DFT results

* LaCoPdP2 in P4/nmm, (110) surface, 8.2 Å film: PET-OMat-S (machine-learned potential) surface energy 1.10 J/m^2
* YScNb2Ge2 in P4mm, neutral Sc-on-Y antisite, 24-atom cell: SCAN density of states N(E) averaged over approximately E$_F$ ± 0.4 eV 0.748 states/eV per atom
* Nb$_5$VW$_4$ in P4/mmm: HSE06 density of states N(E) averaged over approximately E$_F$ ± 0.2 eV 0.762 states/eV per atom
* LaTa$_2$Fe$_3$ in P4/mmm, (110) facet, 4.3 Å film: PBEsol density of states N(E) averaged over approximately E$_F$ ± 0.2 eV 1.109 states/eV per atom, spin polarisation of the electronic states near the Fermi level -29.29 %, maximum site-projected spin moment 1.593 Bohr magnetons
* NaLiO$_2$ in P6$_3$/mmc, (11$\bar{2}$0) facet, 6.6 Å film: r2SCAN surface energy 0.83 J/m^2
* half-Heusler VRuSb in F$\bar{4}$3m, (110) facet, 8.4 Å film: r2SCAN average nearest-neighbor distance 2.421 Å, slab thickness between the outermost nuclei 6.944 Å, shortest interatomic contact 2.260 Å
* Zr$_3$IrRhAuZn$_3$ in P3: PBEsol density of states N(E) averaged over approximately E$_F$ ± 0.4 eV 0.600 states/eV per atom
* Ba$_2$AuP in R$\bar{3}$m, H$_{\mathrm{i}}^{0}$ defect, 28-atom cell: PBEsol (remark: doubtful) cell spin magnetic moment 0.249 Bohr magnetons, maximum site-projected spin moment 0.007 Bohr magnetons
* Mn$_2$Co$_{21}$B$_6$ in Fm$\bar{3}$m, Zn$_{\mathrm{Co}}$ defect (3-fold site), 1 in 21: PBEsol density of states N(E) averaged over approximately E$_F$ ± 0.4 eV 1.127 states/eV per atom, spin polarisation of the electronic states near the Fermi level -20.47 %, cell spin magnetic moment 23.91 Bohr magnetons, maximum site-projected spin moment 2.719 Bohr magnetons
* Sr$_2$FeAsO$_6$ in I4/m, Co$_{\mathrm{Fe}}$ defect, 1 in 4: PBEsol (remark: not the ground state) lattice parameter a 5.409 Å, c lattice constant 7.722 Å, mean dopant-site bond length (CN = 6) 2.003 Å, ΔV$_{atom}$/V$_{atom}$ -0.416 %
* Cu$_2$SnP$_2$ in P$\bar{3}$m1, (10$\bar{1}$1) facet, 8.8 Å film: LDA work function φ 4.83 eV
* Cs2UO4 in I4/mmm, (100) surface, 4.4 Å film: HSE06 calculated min. direct gap 3.619 eV
* Cs2NaFeH6 in P-3m1, (11-20) surface, 9.2 Å film: HSEsol calculated VBM–CBM gap 2.09 eV
* CaCu$_4$In$_8$ in C2/m: r2SCAN+D4 density of states N(E) averaged over approximately E$_F$ ± 0.4 eV 0.304 states/eV per atom
* Ru$_2$Pt$_2$NiAl$_5$ in P4/mmm: optPBE-vdW (remark: doubtful) density of states N(E) averaged over approximately E$_F$ ± 0.2 eV 0.404 states/eV per atom
* Y$_2$VAsO$_8$ in I$\bar{4}$m2, (100) facet, 7.1 Å film: vdW-DF-cx (remark: doubtful: it includes the strain energy of another functional's geometry) surface energy 0.73 J/m^2
* ZnHg3Se4 in Cm: PBEsol atomic volume 27.1 Å³/atom
* VW$_2$GeSi$_5$ in I4mm: r2SCAN lattice parameter a 3.200 Å, c lattice constant 23.59 Å
* CrB-type ZrAl, Ta$_{\mathrm{Zr}}$ defect, 1 in 12: r2SCAN+SOC (remark: doubtful: it includes the strain energy of another functional's geometry) substitution energy E$_{sub}$ 0.67 eV
* Ni$_6$SbTe$_2$ in I4mm, (100) facet, 7.5 Å film: r2SCAN average nearest-neighbor distance 2.457 Å, slab thickness between the outermost nuclei 6.724 Å, shortest interatomic contact 2.366 Å
* Sn3Ge2Se10 in P-3m1: rVV10 lattice parameter a 3.907 Å, c lattice constant 28.81 Å
* Sr$_6$Te$_4$SSe in C2/m: MACE-MPA-0 (machine-learned potential) K$_0$ 35 GPa
* BaMgH$_4$ in Cmcm, (110) facet, 11.8 Å film: r2SCAN surface energy 0.59 J/m^2
* SrPtAgGa2 in P4/nmm, (100) surface, 6.6 Å film: HSE12s work function φ 3.62 eV
* Ag$_2$In$_3$Bi in Fmm2: r2SCAN atomic volume 23.7 Å³/atom
* Be2H4BNO3F2 in R3, Ge substituting for B, 1 in 4: DD-RSH-CAM calculated E$_{gap}$ (HOMO-LUMO) 5.640 eV, cell spin magnetic moment 1 Bohr magnetons, maximum site-projected spin moment 0.152 Bohr magnetons
* NiAl$_2$O$_4$ in I4$_1$/amd, Hg$_{\mathrm{Al}}$ defect, 1 in 8: r2SCAN (remark: doubtful: the run may have ended in a false, metastable or unconverged electronic or spin state) substitution energy E$_{sub}$ 7.82 eV
* Ba$_3$V$_2$O$_3$S$_4$ in P6$_3$, Nb$_{\mathrm{V}}$ defect (3-fold site), 1 in 4: PBEsol lattice parameter a 10.14 Å, c lattice constant 5.883 Å, mean dopant-site bond length (CN = 3) 1.830 Å, ΔV$_{atom}$/V$_{atom}$ 2.314 %
* BeCd$_4$SSe$_4$ in R3m, V$_{\mathrm{Se}}^{0}$ defect (site 3 of 4), 40-atom cell, from the pure elements: PET-OMAD-S (machine-learned potential) energy of formation 2.55 eV
* Ta$_5$W in Cmmm: LDA density of states N(E) averaged over approximately E$_F$ ± 0.2 eV 1.141 states/eV per atom
* MgCd$_5$S$_2$Se$_4$ in R3, V$_{\mathrm{Cd}}^{0}$ defect (next to 4 Se), 24-atom cell: r2SCAN cell spin magnetic moment 2 Bohr magnetons, maximum site-projected spin moment 0.324 Bohr magnetons
* HfTiCu in I4mm, (110) surface, 4.3 Å film: AM05 density of states N(E) averaged over approximately E$_F$ ± 0.2 eV 1.674 states/eV per atom